First-principles data

With PBEsol+U, we obtain for Na3Mg4Y in P4/mmm a density of states within about 0.2 eV of the Fermi energy of 0.685 states/eV per atom. With HSE06, we obtain for SrPt2GaAl in I-4m2 a density of states within about 0.2 eV of the Fermi energy of 0.395 states/eV per atom. Calculations on BaCuSO6 in P312 with GAM yield a volume of 13.5 Å^3/atom. With PBEsol, we obtain for Zr2NiSi in Pmmn a density of states within about 0.4 eV of the Fermi energy of 0.920 states/eV per atom and a total energy with respect to the Pmma-ordered phase of -83.90 meV/atom. With HSEsol, we obtain for Mn2MoN in P-6m2 a maximum local spin moment of 3.060 μ_B. Calculations on Sr2LaTaO6 in C2/m with PBEsol yield a formation energy of -3.19 eV/atom. With r2SCAN, we obtain for GaH3 in R-3c (at 10 GPa) a cell length a of 4.164 Å, a cell parameter along the c axis of 11.47 Å, a density ρ of 4.209 g cm⁻³, a mean nearest-neighbour distance of 1.699 Å and an average Ga-site bond length (6 nearest neighbors) of 1.699 Å. Calculations on Ti2CdBr4 in C2/m with HSE06 yield a calculated band gap of 0.00 eV. With HSE06, we obtain for Rb2GeClBr5 in I4mm a volume of 33.2 Å^3/atom. Calculations on BeHgZn2Se4 in R3m (at the lattice parameters of BeHgZn2S4) with HSE06 yield a calculated band gap of 1.86 eV. Calculations on Ti2WAl2 in C2/m (pressurized to 10 GPa) with PBEsol yield a volume of 14.7 Å^3/atom. Calculations on Ca2V2N3 in C2/m with LDA yield a density of states within about 0.2 eV of the Fermi energy of 0.374 states/eV per atom. Calculations on Ba2WCuO6 in I4/mmm (+2% biaxial strain in the (001) plane, other dimensions held) with r2SCAN yield a calculated band gap of 0.33 eV. Calculations on Ni5Au2Sb in I4/mmm (at the lattice parameters of Ni5Mn2Sb) with OFR2 yield a density of states within about 0.2 eV of the Fermi energy of 0.749 states/eV per atom. Calculations on MgSiO3 in Pbca (+4.5% shear strain between [010] and [001]) with rigid-ion Morse (force field) yield an energy difference ΔE with respect to the unstrained lattice of 3.664 meV/atom and a shear stress of 2.420 GPa. With LDA (VWN), we obtain for CrIr2Ge in Fm-3m a density of states within about 0.2 eV of the Fermi energy of 0.859 states/eV per atom, a mean Fermi speed of 2.241 10⁵ m/s, a spin polarization near EF of 54.81 % and a maximum local spin moment of 2.764 μ_B.